Simulation summary

## Lu3BC3 in #63
DFT-r2SCAN results
⟨V_Bader⟩(Lu): 13.3 Å³
⟨V_Bader⟩(B): 4.7 Å³
⟨V_Bader⟩(C): 17.4 Å³

## Zr2Ir2BiSb in #6
DFT-r2SCAN results
bulk modulus: 154 GPa

## CuNi2O4 in #227
r2SCAN+U results
d ln μ/d ln V of the magnetic moment μ: 1.23
bulk modulus B: 189 GPa

## La4Cu3Zn in Pmm2
DFT-r2SCAN results
worst-axis resistivity scaling figure of merit ρ0 × λ: 19.4 ×10⁻¹⁶ Ω m²

## C26H30O10 in #2
r2SCAN+rVV10 results
hole mass along the a-axis: 2.5 m0
effective hole mass 2° away from the [01−1] direction: 37 m0

## Ti3Mn2In in #123
DFT-r2SCAN results
average interband contribution to Im(ε) in the 800–2500 nm range: 27

## CaPtCuSi2 in I-4m2
DFT-r2SCAN results
perceptual lightness L*: 74
CIELAB a*: 7
CIE 1976 b* coordinate: 12
CIE 1976 a,b chroma: 14

## PbEr2S4 in #62
DFT-r2SCAN results
E_f: -1.91 eV/atom